{"formula": "3C-silicon carbide", "sg": "F-43m", "case": "carbon vacancies, charge state +2, free-carrier scattering neglected, defect concentration 1 × 10²⁰ cm⁻³", "xc": "PBEsol (partly with r2SCAN force constants) + T-matrix and Boltzmann transport", "remark": "the same calculation in r2SCAN missed its lab check on dopants that give free carriers; the defect's scattering is probably a little low; from a small supercell, whose images affect the defect strongly; a lower structure may have been missed; this charge state may not be the stable one", "mean phonon-defect scattering rate τ⁻¹ at a frequency of 2 THz [ns⁻¹]": 0.40, "mean phonon-defect scattering rate τ⁻¹ at a frequency of 3 THz [ns⁻¹]": 2.7, "mean phonon-defect scattering rate τ⁻¹ at a frequency of 4 THz [ns⁻¹]": 16, "mean phonon-defect scattering rate τ⁻¹ at a frequency of 6 THz [ns⁻¹]": 270, "mean phonon-defect scattering rate τ⁻¹ at a frequency of 8 THz [ns⁻¹]": 120, "mean phonon-defect scattering rate τ⁻¹ at a frequency of 12 THz [ns⁻¹]": 98}